Relaxed structures from a DFT study of these cases:
- W on Zn's site with added H near the interface of amorphous Al2O3 on amorphous InGaZn4O7
- W on Zn's site near the interface of amorphous Al2O3 on amorphous InGaZn4O7

They can include metastable forms and reference structures, such as a clean host or a free molecule. Learned potentials proposed many of the starting structures, and made any amorphous part.

A periodic cell (Al52Ga11In11O155WZn43, charge -2), relaxed in r2SCAN:
273
Lattice="11 0 0 0 11 0 0 0 25.5228" pbc="T T T"
Al 3.606 1.351 0.04
Zn 3.535 4.385 0.074
Zn 0.536 1.322 0.245
O 5.483 3.877 0.16
O 8.545 7.747 0.172
Al 10.669 4.561 0.352
Zn 5.062 8.634 0.407
Ga 6.617 0.499 0.537
Zn 2.186 6.999 0.457
Zn 10.488 7.89 0.473
O 6.994 9.73 0.586
In 7.547 5.793 0.696
O 3.186 8.866 0.814
O 2.962 5.59 1.45
O 5.983 7.191 1.426
Zn 8.586 2.302 1.462
O 3.918 1.863 1.694
O 10.382 1.528 1.817
O 0.861 7.57 2.05
O 6.834 1.368 2.136
O 7.702 3.981 2.058
O 10.84 4.448 2.131
In 7.716 8.432 2.143
In 5.647 3.192 2.306
Zn 4.44 6.502 2.404
O 8.682 6.572 2.55
Zn 1.343 5.645 2.642
Zn 2.313 8.876 2.702
Zn 10.683 10.874 2.813
O 9.512 9.323 2.962
O 1.64 10.68 2.981
Ga 3.013 0.947 3.06
Zn 0.303 2.749 3.174
O 4.83 4.863 3.351
Zn 10.458 7.629 3.487
O 3.776 7.887 3.638
In 8.915 4.787 3.652
O 6.926 9.577 3.663
O 2.129 2.424 3.806
O 4.384 10.97 3.798
Zn 6.295 0.605 3.86
O 5.407 2.485 4.434
Zn 5.204 8.999 4.446
O 1.907 5.428 4.506
Ga 8.62 9.997 4.634
O 10.139 3.309 4.695
O 0.955 8.352 4.724
O 10.243 0.136 4.783
In 3.391 3.82 4.75
Zn 5.691 5.798 4.838
O 9.933 6.305 5.048
Zn 2.602 7.247 5.11
Zn 0.997 10.303 5.229
O 7.518 5.036 5.256
O 7.628 0.433 5.367
O 6.328 7.427 5.575
Zn 4.297 0.657 5.665
Zn 9.391 1.62 5.831
In 0.344 4.735 5.841
Ga 8.1 6.854 5.907
O 8.891 8.654 5.873
O 2.452 0.293 6.126
O 4.644 4.718 6.128
In 6.416 3.292 6.188
O 4.978 9.816 6.21
In 10.783 7.884 6.486
O 1.938 3.554 6.74
O 3.266 7.719 6.861
Zn 6.558 10.876 6.924
Zn 1.506 1.655 6.999
O 5.331 1.529 7.114
O 8.161 2.482 7.107
Zn 5.317 8.178 7.222
O 0.805 9.5 7.221
Zn 2.906 9.664 7.328
O 10.68 1.501 7.526
O 0.623 6.192 7.47
O 8.694 6.833 7.725
Zn 4.701 5.167 8.011
O 6.273 4.085 8.226
Zn 2.387 6.76 8.263
Zn 9.681 2.945 8.41
O 6.665 9.705 8.45
Zn 10.903 10.742 8.352
Ga 2.025 3.758 8.623
O 5.612 6.825 8.557
Zn 4.164 1.224 8.672
Zn 6.963 2.35 8.752
Zn 7.314 5.634 8.891
Zn 10.305 5.77 8.936
O 3.878 10.31 8.917
In 8.242 8.511 8.953
O 2.443 2.023 9.1
O 3.189 5.03 9.232
O 8.867 4.529 9.314
O 0.422 3.997 9.454
O 9.449 10.098 9.539
O 1.089 10.546 9.887
O 5.688 1.463 9.952
O 8.604 2.08 9.974
O 2.564 7.583 9.956
Zn 5.803 10.39 10.155
O 10.556 7.118 10.336
O 7.569 7.175 10.422
Zn 5.54 7.452 10.37
In 2.877 9.566 10.615
Ga 8.767 0.438 10.751
In 1.396 1.321 10.882
Ga 8.537 3.681 11.031
Ga 1.216 7.179 11.114
Zn 10.714 9.656 11.131
O 6.754 4 11.238
Zn 3.591 5.133 11.245
O 4.841 9.036 11.323
Zn 0.463 4.433 11.363
O 7.344 10.56 11.386
Ga 5.666 2.459 11.508
O 10.324 0.619 11.745
Zn 9.027 7.015 11.7
O 9.647 4.915 11.865
O 5.011 6.292 11.868
O 2.759 0.188 11.985
O 4.084 3.37 11.966
O 1.224 8.752 12.032
O 1.796 5.704 12.126
O 0.835 2.767 12.248
Zn 6.555 5.383 12.627
O 9.428 8.79 12.595
O 5.286 1.107 12.795
O 8.485 2.383 12.86
Zn 4.745 7.892 12.989
Zn 7.698 9.637 12.998
Ga 10.257 2.015 13.135
Al 3.813 0.359 13.325
O 8.045 6.309 13.589
Zn 0.064 8.646 13.629
Zn 9.682 5.3 13.785
W 4.705 3.103 13.869
O 3.045 7.479 13.917
Al 2.037 6.012 14.01
Ga 7.053 2.102 14.141
Zn 1.664 2.733 14.138
O 6.393 8.449 14.086
O 0.215 6.727 14.171
O 3.354 1.725 14.344
O 2.9 4.397 14.257
O 5.755 4.657 14.277
O 0.309 1.217 14.365
O 10.566 3.758 14.41
O 4.147 9.945 14.396
O 7.223 10.792 14.621
Al 7.578 7.376 14.945
O 1.26 9.601 14.88
Al 2.852 8.835 15.003
Al 5.769 9.881 15.242
Al 0.405 0.006 15.558
O 9.035 7.883 15.837
O 8.031 1.899 15.854
O 1.719 5.901 15.908
Al 8.181 0.2 16.047
Al 5.863 4.949 16.046
Al 0.163 6.76 15.984
O 9.757 10.433 15.976
O 4.642 3.312 16.099
Al 10.842 3.882 16.117
Al 3.002 4.47 16.146
O 4.296 5.794 16.128
O 1.55 3.258 16.248
O 6.794 6.5 16.236
O 5.338 0.225 16.556
O 10.081 5.498 16.57
O 3.148 8.359 16.658
O 6.266 8.956 16.693
O 7.399 4.243 16.896
Al 9.747 8.979 16.985
O 0.935 0.563 17.061
Al 4.883 1.852 17.071
O 0.332 8.182 17.08
O 9.948 3.001 17.278
Al 1.642 2.027 17.532
Al 8.035 2.643 17.485
Al 8.549 5.427 17.532
Al 3.524 6.512 17.53
Al 6.406 7.52 17.805
O 7.737 10.928 17.758
O 3.324 1.575 17.92
Al 1.893 8.649 17.883
O 3.06 4.731 17.964
Al 6.056 10.277 17.983
O 6.207 2.397 18.178
O 5.034 6.601 18.514
O 7.774 6.643 18.572
O 2.384 7.191 18.681
O 9.519 9.441 18.685
O 2.227 10.059 18.848
O 8.824 1.902 19.024
O 1.13 2.933 18.958
Al 10.222 3.105 19.101
O 9.132 4.589 19.088
O 5.984 8.857 19.099
Al 8.935 0.145 19.233
Al 3.335 0.385 19.25
O 5.095 0.174 19.337
Al 2.509 4.181 19.528
Al 5.759 3.098 19.714
O 3.959 3.096 20.112
O 6.455 4.698 20.064
O 1.113 5.301 20.086
Al 5.191 5.927 20.133
Al 10.008 8.514 20.085
Al 8.171 5.646 20.158
O 0.736 8.432 20.159
O 10.678 0.27 20.275
Al 2.005 6.962 20.38
Al 1.185 10.169 20.44
O 9.346 6.999 20.476
Al 5.04 8.637 20.585
O 7.769 10.828 20.567
O 3.56 5.567 20.657
O 2.458 0.433 20.801
Al 6.114 0.345 20.884
O 10.507 3.046 20.938
O 3.313 8.324 21
O 5.936 2.077 21.146
O 5.864 7.16 21.214
Al 0.546 4.373 21.442
Al 10.733 1.447 21.675
O 9.515 9.197 21.654
O 5.301 9.981 21.667
Al 4.288 2.62 21.851
O 2.165 3.77 22.033
O 8.355 5.558 22.026
O 1.824 6.644 22.165
Al 9.024 7.302 22.205
Al 8.409 10.495 22.243
O 0.948 10.075 22.372
O 9.229 1.143 22.54
Al 3.272 5.322 22.532
Al 2.349 0.323 22.604
O 3.976 1.138 22.763
O 4.712 4.082 22.804
Al 2.978 8.062 22.783
O 1.065 1.627 22.914
O 6.833 0.323 22.991
O 10.757 4.822 22.967
O 7.629 7.948 23.018
Al 5.974 7.216 23.112
O 4.211 6.811 23.169
O 10.44 7.499 23.273
O 7.531 3.377 23.391
Al 8.926 4.59 23.354
Al 10.617 9.312 23.4
Al 5.065 10.551 23.401
O 3.258 9.834 23.49
Al 7.887 1.663 23.573
Al 0.815 6.354 23.689
Al 1.64 3.256 23.778
O 8.961 9.953 23.907
Al 6.02 4.213 24.016
O 2.26 5.075 24.089
O 5.74 8.859 24.108
O 6.542 5.869 24.205
O 1.946 7.851 24.258
Al 7.696 8.892 24.578
O 3.036 2.737 24.729
Al 2.112 9.564 25.035
O 5.034 0.406 25.083
O 0.394 3.148 25.1
O 9.057 4.715 25.129
O 0.29 9.523 25.099
O 7.982 1.479 25.293
O 2.157 0.336 25.429
O 0.311 6.132 25.422

A periodic cell (Al52Ga11In11O155WZn43, charge -2), relaxed in r2SCAN:
273
Lattice="11 0 0 0 11 0 0 0 25.5228" pbc="T T T"
Al 3.632 1.335 0.032
O 5.524 3.865 0.129
Zn 3.582 4.377 0.062
O 8.567 7.728 0.147
Zn 0.569 1.317 0.26
Al 10.695 4.549 0.354
Zn 2.213 6.992 0.442
Zn 5.088 8.618 0.409
Ga 6.64 0.482 0.531
Zn 10.504 7.867 0.486
O 7.017 9.712 0.581
In 7.562 5.78 0.687
O 3.202 8.85 0.784
Zn 8.61 2.287 1.45
O 2.996 5.585 1.43
O 6.005 7.189 1.421
O 3.947 1.853 1.682
O 10.409 1.524 1.821
O 7.724 3.966 2.044
O 6.861 1.356 2.123
O 10.864 4.444 2.129
O 0.885 7.583 2.063
In 7.747 8.425 2.15
In 5.676 3.181 2.298
Zn 4.467 6.497 2.401
O 8.691 6.56 2.514
Zn 1.363 5.647 2.604
Zn 2.361 8.899 2.662
Zn 10.721 10.881 2.827
O 9.547 9.329 2.982
O 1.68 10.685 2.99
Ga 3.054 0.953 3.065
Zn 0.316 2.749 3.185
O 4.857 4.854 3.34
Zn 10.516 7.664 3.527
In 8.924 4.789 3.633
O 3.809 7.912 3.609
O 6.974 9.589 3.672
O 2.156 2.43 3.794
O 4.429 10.965 3.788
Zn 6.354 0.605 3.856
Zn 5.232 9.024 4.435
O 5.44 2.462 4.451
O 1.934 5.483 4.468
Ga 8.671 10.014 4.645
O 10.173 3.344 4.714
In 3.396 3.849 4.72
O 10.299 0.162 4.804
Zn 5.737 5.787 4.821
O 0.969 8.424 4.8
O 9.926 6.359 5.011
Zn 2.619 7.295 5.068
Zn 1.067 10.38 5.246
O 7.55 5.022 5.265
O 7.689 0.454 5.372
O 6.376 7.428 5.535
Zn 4.388 0.698 5.648
In 0.34 4.838 5.772
Zn 9.436 1.633 5.885
Ga 8.149 6.87 5.894
O 8.92 8.691 5.921
O 2.531 0.359 6.125
O 4.669 4.707 6.1
In 6.467 3.291 6.198
O 5.045 9.838 6.22
In 10.825 8.039 6.567
O 1.892 3.627 6.654
O 3.306 7.78 6.799
Zn 6.661 10.844 6.936
Zn 1.529 1.71 6.967
O 5.459 1.511 7.126
O 8.198 2.493 7.168
Zn 5.379 8.168 7.177
Zn 2.978 9.705 7.315
O 0.589 6.25 7.418
O 0.871 9.627 7.372
O 10.73 1.539 7.572
O 8.652 6.793 7.726
Zn 4.669 5.163 7.967
O 6.224 4.071 8.249
Zn 2.377 6.852 8.174
Zn 9.68 2.919 8.506
Ga 1.97 3.892 8.512
O 5.565 6.814 8.514
O 6.779 9.682 8.468
Zn 4.228 1.282 8.598
Zn 0.065 10.891 8.586
Zn 6.942 2.36 8.801
Zn 7.267 5.652 8.849
Zn 10.188 5.759 8.837
O 3.87 10.392 8.94
O 2.575 2.206 8.966
In 8.382 8.49 9.044
O 3.111 5.183 9.145
O 0.365 4.077 9.361
O 8.767 4.501 9.377
O 9.513 10.161 9.659
O 2.305 7.847 9.771
O 5.617 1.505 10.043
O 8.553 2.062 10.079
Zn 5.68 10.296 10.059
O 10.323 7.205 10.169
O 1.135 0.023 10.253
Zn 5.506 7.388 10.342
O 7.488 7.156 10.407
Ga 8.5 0.363 10.741
In 2.822 9.69 10.659
Ga 0.986 7.344 10.892
In 2.089 1.774 11.005
Ga 8.392 3.711 11.089
Zn 3.476 5.179 11.142
O 4.721 8.926 11.24
Zn 0.312 4.436 11.29
Zn 10.77 9.998 11.321
O 6.588 3.97 11.369
O 7.086 10.482 11.409
Ga 5.358 2.599 11.485
Zn 8.909 6.984 11.709
O 3.66 3.315 11.791
O 3.363 0.362 11.917
O 9.546 4.987 11.87
O 1.629 5.859 11.907
O 4.911 6.242 11.885
O 1.127 8.805 12.015
O 0.531 2.679 12.124
O 9.653 0.295 12.194
O 9.337 8.606 12.735
Zn 6.399 5.373 12.751
O 8.374 2.599 12.921
Zn 4.76 7.92 12.928
Ga 10.054 1.859 13.045
Zn 7.771 9.691 13.016
O 5.456 1.803 13.36
Al 4.001 0.641 13.489
O 7.936 6.293 13.63
Al 1.948 6.186 13.687
Zn 10.99 8.6 13.664
Zn 9.545 5.287 13.802
O 3.024 7.574 13.851
Zn 1.306 2.801 14.042
O 2.443 4.529 14.128
O 6.287 8.412 14.124
O 3.063 1.923 14.227
Ga 7.112 2.39 14.242
W 4.262 3.539 14.257
O 6.335 4.143 14.328
O 0.304 6.697 14.294
O 0.07 1.264 14.421
O 4.17 10.118 14.424
O 10.449 3.811 14.459
O 7.197 10.73 14.636
O 1.237 9.651 14.808
Al 2.855 8.949 14.931
Al 7.515 7.371 14.981
Al 5.783 9.809 15.276
Al 0.345 0.003 15.535
O 4.366 5.273 15.721
O 7.917 1.889 15.863
O 8.992 7.784 15.913
Al 8.147 0.168 16.034
O 5.197 2.953 15.992
O 9.721 10.387 15.989
Al 2.726 4.44 16.085
Al 6.079 4.718 16.065
Al 0.308 6.712 16.094
Al 10.693 3.788 16.151
O 1.942 6.067 16.203
O 6.665 6.412 16.178
O 1.395 3.245 16.263
O 5.348 0.095 16.631
O 3.223 8.397 16.564
O 10.227 5.455 16.709
O 6.448 8.903 16.693
O 0.967 0.529 17.014
O 7.556 4.214 17.013
Al 9.739 8.925 16.988
O 0.374 8.211 17.073
Al 4.977 1.72 17.186
O 9.883 2.887 17.34
Al 3.437 6.406 17.366
Al 1.655 1.987 17.518
Al 8.027 2.555 17.587
Al 8.702 5.38 17.659
Al 6.407 7.413 17.734
Al 1.981 8.651 17.833
O 7.755 10.982 17.781
O 3.351 1.551 17.907
O 3.134 4.599 17.867
Al 6.115 10.19 18.019
O 6.261 2.358 18.275
O 5.019 6.421 18.293
O 7.777 6.588 18.559
O 2.474 7.185 18.636
O 9.506 9.409 18.685
O 2.271 10.041 18.833
O 1.153 2.889 18.945
O 5.876 8.739 19.039
O 8.825 1.881 19.152
Al 10.246 3.048 19.165
O 9.22 4.575 19.199
Al 8.96 0.115 19.269
Al 3.372 0.362 19.26
O 5.137 0.142 19.351
Al 2.556 4.142 19.474
Al 5.788 3.086 19.782
O 1.165 5.257 20.04
Al 5.199 5.92 20.009
O 3.981 3.064 20.099
O 6.476 4.693 20.063
O 0.761 8.393 20.131
Al 10.034 8.498 20.082
Al 8.171 5.628 20.203
O 10.71 0.23 20.262
Al 2.046 6.934 20.335
Al 1.223 10.127 20.432
O 9.325 7.004 20.467
O 3.589 5.55 20.585
Al 5.022 8.621 20.583
O 7.765 10.752 20.567
O 2.481 0.405 20.798
Al 6.135 0.332 20.936
O 10.584 2.999 20.967
O 3.301 8.317 20.981
O 5.861 7.13 21.142
O 5.935 2.062 21.194
Al 0.616 4.347 21.428
Al 10.769 1.393 21.691
O 9.564 9.182 21.656
O 5.303 9.949 21.668
Al 4.25 2.615 21.867
O 2.237 3.727 22.021
O 8.388 5.55 22.044
O 1.848 6.599 22.126
Al 9.046 7.292 22.205
Al 8.421 10.444 22.246
O 0.97 10.053 22.361
O 9.243 1.099 22.518
Al 3.313 5.31 22.505
Al 2.369 0.298 22.609
O 3.986 1.114 22.765
O 4.742 4.08 22.782
Al 2.982 8.043 22.761
O 1.096 1.603 22.921
O 10.808 4.795 22.945
O 6.845 0.297 22.965
O 7.632 7.967 22.965
O 4.232 6.808 23.12
Al 5.992 7.201 23.076
Al 8.977 4.561 23.349
O 10.464 7.47 23.261
O 7.574 3.36 23.367
Al 10.637 9.285 23.398
Al 5.074 10.517 23.408
O 3.274 9.807 23.477
Al 7.907 1.64 23.554
Al 0.846 6.328 23.676
Al 1.671 3.244 23.782
O 8.978 9.925 23.905
Al 6.059 4.205 23.989
O 2.294 5.061 24.063
O 5.759 8.836 24.102
O 6.562 5.868 24.169
O 1.962 7.826 24.228
Al 7.707 8.869 24.572
O 3.074 2.727 24.719
Al 2.127 9.548 25.017
O 5.054 0.38 25.076
O 0.426 3.141 25.098
O 9.091 4.704 25.115
O 0.312 9.494 25.088
O 8 1.457 25.272
O 2.18 0.321 25.406
O 0.348 6.118 25.418

A periodic cell (Al52Ga11In11O155WZn43, charge -1, net moment 1 μB), relaxed in r2SCAN:
273
Lattice="11 0 0 0 11 0 0 0 25.5228" pbc="T T T"
Al 3.609 1.359 0.019
O 5.491 3.884 0.144
Zn 3.546 4.391 0.057
Zn 0.539 1.335 0.225
O 8.544 7.748 0.163
Al 10.666 4.571 0.345
Zn 2.199 6.997 0.432
Zn 5.068 8.637 0.411
Ga 6.617 0.496 0.523
Zn 10.488 7.89 0.473
O 6.987 9.726 0.592
In 7.539 5.795 0.69
O 3.186 8.868 0.793
Zn 8.598 2.295 1.44
O 2.977 5.596 1.433
O 5.991 7.199 1.427
O 3.928 1.865 1.674
O 10.398 1.526 1.812
O 7.71 3.972 2.043
O 6.851 1.361 2.121
O 10.845 4.449 2.125
O 0.874 7.581 2.058
In 7.733 8.432 2.145
In 5.661 3.181 2.287
Zn 4.455 6.49 2.393
O 8.69 6.57 2.537
Zn 1.352 5.651 2.605
Zn 2.346 8.88 2.667
Zn 10.7 10.879 2.809
Ga 3.044 0.941 3.042
O 9.534 9.323 2.987
O 1.664 10.674 2.998
Zn 0.325 2.748 3.161
O 4.851 4.851 3.341
Zn 10.494 7.639 3.498
In 8.934 4.777 3.617
O 3.794 7.888 3.619
O 6.962 9.561 3.691
Zn 6.351 0.579 3.833
O 2.151 2.413 3.797
O 4.423 10.946 3.753
O 5.419 2.449 4.432
Zn 5.216 8.996 4.421
O 1.929 5.449 4.468
O 10.179 3.326 4.697
In 3.403 3.83 4.717
Ga 8.672 9.984 4.656
O 10.3 0.132 4.803
Zn 5.736 5.776 4.817
O 0.98 8.382 4.771
O 9.94 6.34 5.029
Zn 2.626 7.25 5.083
O 7.554 5.003 5.244
Zn 1.08 10.338 5.183
O 7.683 0.432 5.36
Zn 4.37 0.677 5.603
O 6.379 7.4 5.567
Zn 9.449 1.613 5.849
In 0.348 4.796 5.78
Ga 8.155 6.834 5.89
O 8.918 8.669 5.952
O 2.522 0.312 6.098
O 4.686 4.678 6.105
In 6.468 3.27 6.165
O 4.987 9.791 6.203
In 10.839 7.969 6.528
O 1.902 3.593 6.663
O 3.311 7.688 6.834
Zn 1.531 1.671 6.931
Zn 6.622 10.793 6.878
O 5.461 1.474 7.074
O 8.236 2.503 7.118
Zn 5.364 8.12 7.194
Zn 2.992 9.649 7.255
O 0.616 6.204 7.439
O 0.906 9.518 7.362
O 10.737 1.486 7.556
O 8.686 6.737 7.721
Zn 4.712 5.134 7.972
Zn 2.379 6.798 8.236
O 6.263 4.021 8.253
O 6.719 9.632 8.415
Zn 4.236 1.173 8.536
Zn 9.735 2.896 8.476
Ga 2.017 3.821 8.527
Zn 0.032 10.794 8.492
O 5.613 6.773 8.558
Zn 7.022 2.29 8.704
Zn 7.321 5.585 8.831
O 2.588 2.098 8.909
Zn 10.286 5.732 8.897
In 8.306 8.44 8.937
O 3.884 10.285 8.913
O 3.179 5.077 9.176
O 0.439 4.007 9.429
O 8.85 4.473 9.368
O 9.476 10.06 9.574
O 5.692 1.419 9.909
O 8.609 2.019 10.049
O 2.496 7.581 9.955
Zn 5.693 10.23 10.047
O 1.104 10.802 10.153
O 10.509 7.131 10.257
O 7.562 7.113 10.404
Zn 5.572 7.325 10.4
In 2.848 9.557 10.611
Ga 8.55 0.305 10.679
In 1.926 1.579 10.862
Ga 8.516 3.666 11.068
Ga 1.131 7.19 11.093
Zn 3.505 5.256 11.154
Zn 10.722 9.743 11.207
Ga 5.513 2.513 11.318
O 4.778 8.874 11.277
O 6.716 3.901 11.396
Zn 0.427 4.379 11.37
O 7.11 10.494 11.385
Zn 9.026 6.944 11.65
O 3.396 0.327 11.736
O 3.965 3.407 11.884
O 9.626 4.949 11.885
O 5.005 6.179 11.997
O 1.195 8.769 12.04
O 9.755 0.202 12.084
O 1.736 5.731 12.142
O 0.623 2.604 12.173
Zn 6.554 5.319 12.738
O 9.361 8.566 12.711
O 8.493 2.558 12.934
Ga 10.138 1.724 12.978
Zn 4.784 7.887 12.986
Zn 7.771 9.65 12.973
O 5.548 1.649 13.178
Al 4.041 0.491 13.313
O 7.97 6.186 13.717
Zn 0.028 8.624 13.667
Zn 9.686 5.332 13.808
W 4.28 3.256 13.875
O 3.067 7.543 13.921
Al 2.016 6.107 14.039
O 3.071 1.743 14.083
Ga 7.174 2.217 14.149
O 6.401 8.462 14.096
Zn 1.325 2.782 14.162
O 2.709 4.429 14.28
O 0.284 6.752 14.302
O 4.214 10.056 14.348
O 6.143 3.965 14.398
O 0.045 1.276 14.464
O 10.691 3.954 14.524
O 7.214 10.834 14.588
O 1.261 9.695 14.808
Al 2.865 8.951 14.95
Al 7.603 7.404 14.958
Al 5.812 9.865 15.247
Al 0.335 0.008 15.568
O 7.839 1.935 15.861
O 9.056 7.819 15.892
O 4.333 3.043 15.976
Al 6.027 4.93 16.021
O 1.901 6.015 16.05
O 9.69 10.414 15.983
Al 8.134 0.216 16.05
O 4.374 5.557 16.061
Al 0.271 6.76 16.107
Al 10.807 3.882 16.232
Al 2.963 4.357 16.215
O 6.711 6.548 16.181
O 1.492 3.231 16.321
O 5.316 0.204 16.567
O 3.207 8.454 16.592
O 6.425 9.01 16.693
O 10.218 5.516 16.772
O 7.472 4.295 16.945
Al 9.74 8.968 17.003
O 0.886 0.535 17.072
Al 4.783 1.793 17.12
O 0.375 8.264 17.073
O 9.846 2.966 17.312
Al 3.481 6.448 17.409
Al 7.964 2.641 17.546
Al 1.588 1.983 17.6
Al 8.648 5.433 17.642
O 7.723 0.054 17.779
Al 6.394 7.525 17.776
Al 1.966 8.691 17.851
O 3.262 1.538 17.992
O 3.081 4.678 17.987
Al 6.075 10.302 18.004
O 6.113 2.485 18.129
O 5.006 6.583 18.413
O 7.757 6.652 18.558
O 2.406 7.198 18.619
O 9.473 9.455 18.686
O 2.25 10.062 18.871
O 1.065 2.935 18.983
O 8.742 1.946 19.114
O 5.915 8.855 19.056
Al 10.171 3.102 19.169
O 9.132 4.607 19.18
O 5.124 0.218 19.349
Al 8.928 0.175 19.265
Al 3.352 0.369 19.318
Al 2.495 4.183 19.564
Al 5.717 3.12 19.719
O 6.422 4.719 20.044
O 3.932 3.083 20.134
O 1.092 5.319 20.062
Al 5.157 5.953 20.058
O 0.719 8.435 20.143
Al 9.99 8.531 20.085
Al 8.116 5.672 20.199
O 10.668 0.291 20.263
Al 1.996 6.975 20.334
O 9.298 7.029 20.475
Al 1.175 10.166 20.451
O 3.542 5.575 20.621
Al 5.018 8.649 20.573
O 7.758 10.804 20.572
O 2.44 0.432 20.829
Al 6.127 0.366 20.936
O 10.489 3.057 20.983
O 3.292 8.334 20.972
O 5.94 2.105 21.145
O 5.851 7.165 21.163
Al 0.523 4.409 21.438
Al 10.734 1.45 21.694
O 9.527 9.213 21.66
O 5.279 9.985 21.657
Al 4.294 2.624 21.868
O 2.142 3.797 22.011
O 8.333 5.582 22.042
O 1.81 6.655 22.137
Al 9.016 7.321 22.211
Al 8.402 10.486 22.25
O 0.929 10.091 22.377
O 9.222 1.134 22.536
Al 3.263 5.338 22.51
Al 2.339 0.331 22.627
O 3.977 1.139 22.764
O 4.701 4.098 22.797
Al 2.958 8.069 22.758
O 1.066 1.641 22.923
O 6.816 0.339 22.955
O 10.743 4.857 22.963
O 7.609 7.981 22.99
O 4.202 6.829 23.13
Al 5.963 7.227 23.088
O 10.427 7.512 23.28
O 7.529 3.39 23.378
Al 8.922 4.602 23.354
Al 10.605 9.322 23.41
Al 5.049 10.541 23.4
O 3.247 9.834 23.475
Al 7.879 1.675 23.556
Al 0.808 6.367 23.678
Al 1.637 3.276 23.768
O 8.945 9.958 23.915
Al 6.019 4.231 24.002
O 2.259 5.09 24.072
O 5.731 8.866 24.104
O 6.529 5.891 24.189
O 1.937 7.857 24.239
Al 7.684 8.89 24.579
O 3.037 2.748 24.712
Al 2.107 9.566 25.023
O 5.034 0.405 25.072
O 0.392 3.164 25.088
O 9.054 4.725 25.124
O 0.286 9.527 25.104
O 7.976 1.477 25.272
O 2.16 0.342 25.4
O 0.318 6.141 25.422
